With HSE06 hybrid DFT, we obtain for TiSnP2O8 (P21/m) a calculated minimum vertical gap between the valence and conduction bands of 3.16 eV, a bandgap calculated with spin–orbit coupling (SOC) of 3.07 eV and a calculated direct gap Eg,dir with spin-orbit coupling included of 3.15 eV.